NiV2O6 [P21/c, No. 14] was studied in HSE06, on the structure from r2SCAN+U, where its ε_∞ equals 5.91.
Within r²SCAN, PbSnGe2Te4 [R3m, No. 160] is found to have an ε_∞ of 34.81.
AgPa3N4S2 [I-4m2] was studied in HSE, where its ε_∞ equals 9.05, its min ω_opt(Γ) equals 47 1/cm and its highest zone-centre vibrational frequency including the LO shift equals 707 1/cm.
NaAlSi6O(CN2)4N6 [P21, No. 4] was studied in PBE0, where its ε_∞ equals 2.98, its min ω_opt(Γ) equals 18 1/cm and its highest zone-centre vibrational frequency including the LO shift equals 2417 1/cm.
franklinite (ZnFe2O4) was studied in HSE06, on the structure from r2SCAN+U, where its ε_∞ equals 4.75.
Within HSE06, on the structure from r2SCAN+U, BaSrMn2O6 [Fm-3m, No. 225] is found to have an ε_∞ of 7.94.
In the lab, BN (F-43m) shows an electronic permittivity of 4.5 (zincblende). BN [F-43m] was studied in r²SCAN, where its ε_∞ equals 4.45, its min ω_opt(Γ) equals 1044 1/cm, its highest zone-centre vibrational frequency including the LO shift equals 1302 1/cm and its mean polar phonon frequency equals 1044 1/cm.
NiAs2O4 [P42/mbc] was studied in HSE06, on the structure from r2SCAN+U, where its ε_∞ equals 3.91.
In experiments on ZnTe (zincblende, F-43m), the electronic permittivity is 7.3. Within HSEsol, wurtzite ZnTe [P63mc, No. 186] is found to have an ε_∞ of 7.32, a min ω_opt(Γ) of 42 1/cm and a highest zone-centre vibrational frequency including the LO shift of 212 1/cm.
Within B3LYP, Li2ZnAl2(CN2)5 [C222, No. 21] is found to have an ε_∞ of 2.85, a min ω_opt(Γ) of 29 1/cm and a highest zone-centre vibrational frequency including the LO shift of 2312 1/cm.
Within HSE06, on the structure from r2SCAN+U, Na6Cu3Ti2GeO12 [Pc, No. 7] is found to have an ε_∞ of 3.18.
La2Al2TeSe5 [Amm2, No. 38] was studied in r²SCAN, where its ε_∞ equals 9.35.
Within r2SCAN0, K2Hf3O6(O2) [P21/m] is found to have an ε_∞ of 2.70, a min ω_opt(Γ) of 66 1/cm and a highest zone-centre vibrational frequency including the LO shift of 977 1/cm.
Sr3CaB8O16 [Pba2] was studied in r²SCAN, where its ε_∞ equals 2.66, its min ω_opt(Γ) equals 55 1/cm and its highest zone-centre vibrational frequency including the LO shift equals 1598 1/cm.
Within r2SCANh, NaNbO2 [P63/mmc, No. 194] is found to have an ε_∞ of 7.59, a min ω_opt(Γ) of 80 1/cm and a highest zone-centre vibrational frequency including the LO shift of 719 1/cm.
Within HSE06, on the structure from r2SCAN+U, Na2MgMnF6 [Pna21, No. 33] is found to have an ε_∞ of 1.98.
Within r2SCANh, Cu2BeSiTe4 [I-4, No. 82] is found to have an ε_∞ of 9.21, a min ω_opt(Γ) of 65 1/cm and a highest zone-centre vibrational frequency including the LO shift of 453 1/cm.
LiBF4 [Cmcm, No. 63] was studied in r²SCAN, where its ε_∞ equals 1.86.
Within r²SCAN, Li2BaSn2Te4 [R-3m, No. 166] is found to have an ε_∞ of 10.12.
Within HSE, ZrNbO3N [P21/c, No. 14] is found to have an ε_∞ of 6.52, a min ω_opt(Γ) of 97 1/cm and a highest zone-centre vibrational frequency including the LO shift of 850 1/cm.
Ca4Al3CrSiBO14 [P1, No. 1] was studied in HSE06, on the structure from r2SCAN+U, where its ε_∞ equals 2.96.
In the lab, PbZrO3 (Pbam) shows an electronic permittivity of 4.8. Within r2SCANh, PbZrO3 [Amm2, No. 38] is found to have an ε_∞ of 5.20, a min ω_opt(Γ) of -82 1/cm and a highest zone-centre vibrational frequency including the LO shift of 689 1/cm.
Within r²SCAN, scheelite-type LiBiF4 is found to have an ε_∞ of 2.77, a min ω_opt(Γ) of 95 1/cm and a highest zone-centre vibrational frequency including the LO shift of 551 1/cm.
karrooite (MgTi2O5) [Cmcm] was studied in r²SCAN, where its ε_∞ equals 4.70, its min ω_opt(Γ) equals 120 1/cm, its highest zone-centre vibrational frequency including the LO shift equals 907 1/cm, its lowest polar phonon frequency equals 124 1/cm and its static birefringence equals 0.81.